| compound | symmetry | method | result | experiment |
|---|---|---|---|---|
| La$_{2}$Zr$_{2}$O$_{7}$ | C2/m | r2SCAN | bulk modulus B 86.3 GPa | La2Zr2O7 (pyrochlore, Fd-3m): bulk modulus = 171 GPa (298 K, value for fully dense material, ultrasonic pulse-echo) |
| TaMoMn$_{4}$ | F$\bar{4}$3m | r2SCAN | average Ta Bader charge 0.75 e; average Mo Bader charge -0.07 e; average Mn Bader charge -0.17 e | - |
| MnCrAsO6 | P42nm | r²SCAN+U | mean atoms-in-molecules (AIM) basin volume for Mn 6.7 Å^3; mean atoms-in-molecules (AIM) basin volume for Cr 7.4 Å^3; mean atoms-in-molecules (AIM) basin volume for As 5.9 Å^3; mean atoms-in-molecules (AIM) basin volume for O 10.8 Å^3 | - |
| CaAl$_{6}$(SO$_{4}$)$_{4}$(OH)$_{12}$ | R$\bar{3}$m | r²SCAN+rVV10 | mean atoms-in-molecules (AIM) basin volume for Ca 12.1 Å^3; mean atoms-in-molecules (AIM) basin volume for Al 3.2 Å^3; mean atoms-in-molecules (AIM) basin volume for H 1.7 Å^3; mean atoms-in-molecules (AIM) basin volume for S 3.3 Å^3; mean atoms-in-molecules (AIM) basin volume for O 13.9 Å^3 | - |
| Gd2CoGa8 | P4/mmm | r2SCAN | formation enthalpy -0.47 eV/atom | - |
| CaYAgS$_{3}$ | C2/m | HSE06 | computed E$_{gap}$ 1.59 eV | - |
| CoFeF4 | P21/c | r²SCAN+U | density-of-states mass of conduction electrons 36 m_0; conduction band effective density of states N$_{c}$ at 300 K 5.4e+21 cm^-3; splitting between the lowest CB and the next like-spin CB 0.24 eV; hole density-of-states effective mass 34 m_0; valence-band effective DOS at 300 K 5.1e+21 cm^-3; VB1–VB2 splitting in the spin channel of the VBM 1.07 eV | - |
| Ti$_{2}$SiSb$_{3}$ | P$\bar{4}$m2 | r2SCAN | principal EFG component V$_{zz}$ at the Ti site -2.03 ×10²¹ V/m²; asymmetry parameter η of the Ti EFG tensor 0.35; abs(C$_{Q}$) for Ti 12.2 MHz; highest nuclear quadrupole resonance frequency of titanium 2.57 MHz; principal EFG component V$_{zz}$ at the Si site -5.17 ×10²¹ V/m²; asymmetry parameter η of the Si EFG tensor 0.00 | - |
| NaInSnF$_{6}$ | P4$_{2}$nm | r2SCAN | first-neighbor distance r(In–F) 2.05 Å; first-neighbor distance r(Na–F) 2.22 Å; first-neighbor distance r(Sn–F) 2.24 Å | - |
| ZrNiRhGa | I-4m2 | r2SCAN | formation enthalpy -0.69 eV/atom | - |
| C12H7Br3O | P-1 | r²SCAN+rVV10 | elastic tensor component C$_{45}$ -3.9 GPa; elastic tensor component C$_{46}$ -0.7 GPa; elastic tensor component C$_{56}$ -1.3 GPa | - |
| Y$_{2}$CuZn | Fm$\bar{3}$m | r2SCAN | interband contribution to ε$_{2}$ at 0.5 eV 41; interband contribution to ε$_{2}$ at 0.75 eV 32; interband contribution to ε$_{2}$ at 1 eV 31; interband contribution to ε$_{2}$ at 1.25 eV 15; interband contribution to ε$_{2}$ at 1.5 eV 11; interband contribution to ε$_{2}$ at 2 eV 12 | - |
| Sr$_{4}$RhI$_{3}$ | P2/c | r²SCAN+rVV10 | average volume per atom 37.6 Å³/atom | - |
| K$_{2}$PbZrS$_{4}$ | P2/m | r²SCAN+rVV10 | n(S 3p) per atom summed over filled states 4.9; occupied S 3p band centre relative to the VBM -2.74 eV | - |
| Ca$_{2}$Pt$_{4}$GaAl$_{3}$ | P$\bar{4}$m2 | r2SCAN | average Ca Bader charge 1.46 e; average Pt Bader charge -2.27 e; average Ga Bader charge 0.46 e; average Al Bader charge 1.90 e | - |
| C12H13CdNO6S2 | P2_1 | r²SCAN+rVV10 | electron effective mass parallel to the layers 4.7 m_0; density-of-states mass of conduction electrons 5.0 m_0; conduction band effective density of states N$_{c}$ at 300 K 2.8e+20 cm^-3; energy difference between the first and second conduction bands 0.14 eV; effective mass of a hole (m*$_{h}$) 3.1 m_0; hole mass m$_{h}$ along the layers 2.8 m_0 | - |